* Cs<sub>2</sub>PdH<sub>6</sub> in Fm-3m, No. 225: PBEsol lowest optical phonon at the zone centre (negative if imaginary) 56.94 cm⁻¹, mean electronic relative permittivity 2.901, long-wavelength refractive index (mean over directions) 1.703, birefringence (extraordinary less ordinary index) 0.000
* Lu<sub>4</sub>ZrAg<sub>5</sub> in P4/mmm, No. 123, +3.6% shear strain between [001] and [110]: HSE06 density of states within about 0.2 eV of the Fermi level 0.607 states/eV per atom, energy relative to the unstrained cell 3.926 meV/atom, shear stress 1.526 GPa